First-principles data

- double perovskite InAgCs2F6: AMSET (on r2SCAN's bands) μn in the cell 13.4 cm²/(V s), μp in the cell 0.7 cm²/(V s)